Calculated properties

CaY₂Cu (P4/mmm)
functional: GGA-PBEsol
near-Fermi-level density of states (DOS, window half-width ≈ 0.2 eV): 1.292 states/eV per atom
average vF: 2.233 10⁵ m/s
Voigt–Reuss–Hill shear modulus: 19.80 GPa
E_VRH: 51.13 GPa
elastic stiffness constant C11: 76.98 GPa
elastic stiffness constant C12: 22.16 GPa

Sc₂InN, (101̄0) slab, thickness t ≈ 14 Å (ordered-cell indices), Al substitution at the outermost In sites
functional: HISS
near-Fermi-level density of states (DOS, window half-width ≈ 0.2 eV): 0.470 states/eV per atom

Co₃Al₂Si (P4/mmm), (110)-oriented surface, 5.9 Å thick film
functional: HSE
near-Fermi-level density of states (DOS, window half-width ≈ 0.2 eV): 0.224 states/eV per atom
spin polarisation of the electronic states near the Fermi level: 38.79 %
maximum local spin moment: 1.768 μ_B

CoPtNiAl (R3m), (11-20) surface, 6.7 Å film
functional: GGA-PBEsol
near-Fermi-level density of states (DOS, window half-width ≈ 0.2 eV): 1.121 states/eV per atom
spin polarisation of the electronic states near the Fermi level: -45.80 %
maximum local spin moment: 1.575 μ_B

Au4Cu4In (I4/m), (100) surface, 16.1 Å film
functional: HISS
remark: doubtful
near-Fermi-level density of states (DOS, window half-width ≈ 0.2 eV): 0.265 states/eV per atom

K3WS4 (I-43m), (001) surface, 19.0 Å film
functional: r2SCAN+SOC
remark: doubtful
near-Fermi-level density of states (DOS, window half-width ≈ 0.2 eV): 0.744 states/eV per atom

W₂CoNi (C2/m)
functional: HSE
near-Fermi-level density of states (DOS, window half-width ≈ 0.2 eV): 0.636 states/eV per atom
average vF: 4.667 10⁵ m/s

Ti3FeIr2 (P4/mmm)
functional: r2SCAN+SOC
near-Fermi-level density of states (DOS, window half-width ≈ 0.2 eV): 0.651 states/eV per atom

Nb₃Se₄ (P6₃/m), (0001)-oriented surface, 5.1 Å thick film
functional: vdW-DF-C09
near-Fermi-level density of states (DOS, window half-width ≈ 0.2 eV): 0.523 states/eV per atom

CaRuCoSi₂ (I4̄m2), (100)-oriented surface, 8.0 Å thick film
functional: GGA-PBEsol
near-Fermi-level density of states (DOS, window half-width ≈ 0.2 eV): 0.706 states/eV per atom

Ir4Cu (I4/m), (101) surface, 9.6 Å film
functional: GGA-PBEsol
near-Fermi-level density of states (DOS, window half-width ≈ 0.2 eV): 1.000 states/eV per atom

YSc₂Pd₃ (P4/mmm)
functional: r2SCAN+SOC
near-Fermi-level density of states (DOS, window half-width ≈ 0.2 eV): 0.594 states/eV per atom

TiZn₆ (R3̄m), (0001)-oriented surface, 20.7 Å thick film
functional: HSE
near-Fermi-level density of states (DOS, window half-width ≈ 0.2 eV): 0.352 states/eV per atom

Cr₅Al (P4/mmm), (101)-oriented surface, 8.2 Å thick film
functional: r²SCAN
remark: doubtful
near-Fermi-level density of states (DOS, window half-width ≈ 0.2 eV): 0.484 states/eV per atom
spin polarisation of the electronic states near the Fermi level: -16.27 %
maximum local spin moment: 3.770 μ_B

BaFeSi₃ (I4mm), (100)-oriented surface, 8.5 Å thick film
functional: GGA-PBEsol
near-Fermi-level density of states (DOS, window half-width ≈ 0.2 eV): 0.820 states/eV per atom
spin polarisation of the electronic states near the Fermi level: -28.33 %
maximum local spin moment: 2.096 μ_B

Nb2V2C3 (C2/m), (001) surface, 10.0 Å film
functional: r2SCAN+SOC
near-Fermi-level density of states (DOS, window half-width ≈ 0.2 eV): 0.491 states/eV per atom

Ta₃V₃Rh₂ (R32), (101̄0)-oriented surface, 4.0 Å thick film
functional: r2SCAN+SOC
near-Fermi-level density of states (DOS, window half-width ≈ 0.2 eV): 1.021 states/eV per atom

BaPdNiZn (R3m)
functional: r2SCAN+rVV10
near-Fermi-level density of states (DOS, window half-width ≈ 0.2 eV): 0.511 states/eV per atom
average vF: 5.472 10⁵ m/s

In4GaTe4Se (Imm2), (100) surface, 8.5 Å film
functional: BEEF-vdW
near-Fermi-level density of states (DOS, window half-width ≈ 0.2 eV): 0.445 states/eV per atom

Ru₃Pt₂Ag (Cm)
functional: DFT-LDA
near-Fermi-level density of states (DOS, window half-width ≈ 0.2 eV): 1.125 states/eV per atom

BaGa₃Al, (100) slab, approx. thickness 11 Å, In instead of the outermost Al
functional: r²SCAN
remark: doubtful
near-Fermi-level density of states (DOS, window half-width ≈ 0.2 eV): 0.477 states/eV per atom

CaAuZn₃ (I4mm)
functional: GGA-PBEsol
near-Fermi-level density of states (DOS, window half-width ≈ 0.2 eV): 0.452 states/eV per atom

Nb2VSe4 (C2/m), (010) surface, 5.2 Å film
functional: r²SCAN
remark: not the ground state; doubtful
near-Fermi-level density of states (DOS, window half-width ≈ 0.2 eV): 0.373 states/eV per atom
spin polarisation of the electronic states near the Fermi level: 33.19 %
maximum local spin moment: 2.475 μ_B

UCoAl (P-62m), (10-10) surface, 11.2 Å film
functional: GGA-PBEsol
remark: doubtful
near-Fermi-level density of states (DOS, window half-width ≈ 0.2 eV): 1.652 states/eV per atom
maximum local spin moment: 1.627 μ_B